Computed values

* In<sub>3</sub>As<sub>2</sub>Sb in P-3m1, trigonal, neutral point defect Sb<sub>As</sub>, 24-atom cell: MS-PBEl N(E) within ~0.4 eV of E<sub>F</sub> 0.470 states/eV per atom
* beta-Mn-type Mo<sub>3</sub>Al<sub>2</sub>C, point defect Ag<sub>Mo</sub>, 1 in 12: PBEsol N(E) within ~0.4 eV of E<sub>F</sub> 0.598 states/eV per atom
* ZrNiGe in P4/nmm, tetragonal, point defect Bi<sub>Ge</sub>, 1 in 8: rMS-RPBEl N(E) within ~0.4 eV of E<sub>F</sub> 0.566 states/eV per atom
* V (vanadium) in Pm-3n, cubic: LDA N(E) within ~0.4 eV of E<sub>F</sub> 1.456 states/eV per atom
* NbPt2 in Immm, Ga substituting for Pt, 1 in 18: HSE06 N(E) within ~0.4 eV of E<sub>F</sub> 0.394 states/eV per atom
* Ca<sub>5</sub>NbN<sub>4</sub>F<sub>2</sub> in Amm2, orthorhombic, point defect Sb<sub>Nb</sub>, 1 in 4: HSE06 (remark: doubtful: the cells may differ in a second way, such as a distortion that only some of them made, so their differences needn't come from the stated change) N(E) within ~0.4 eV of E<sub>F</sub> 0.120 states/eV per atom
* Zr2NiSi3 in Fmmm, neutral Ni-on-Si antisite (site 2 of 2), 24-atom cell: MS-PBEl N(E) within ~0.4 eV of E<sub>F</sub> 0.420 states/eV per atom
* TaMo<sub>3</sub>Se<sub>6</sub>Te<sub>2</sub> in P1, triclinic: SG4 N(E) within ~0.4 eV of E<sub>F</sub> 0.387 states/eV per atom
* NbMoS<sub>3</sub>Se in P1, triclinic, point defect I<sub>Se</sub>, 1 in 6: r²SCAN N(E) within ~0.4 eV of E<sub>F</sub> 0.459 states/eV per atom
* D024 TiPd<sub>3</sub>, point defect Sn<sub>Ti</sub> (site 2 of 2), 1 in 12: PBEsol N(E) within ~0.4 eV of E<sub>F</sub> 0.405 states/eV per atom
* weberite-type Ag<sub>2</sub>Te<sub>2</sub>O<sub>7</sub>, vanadium substitutional on Te (site 2 of 2), 1 in 8: r²SCAN N(E) within ~0.4 eV of E<sub>F</sub> 0.337 states/eV per atom
* Hf<sub>3</sub>PdNiSi<sub>3</sub> in Amm2, orthorhombic, neutral point defect Si<sub>Pd</sub>, 48-atom cell: HSE06 N(E) within ~0.4 eV of E<sub>F</sub> 0.301 states/eV per atom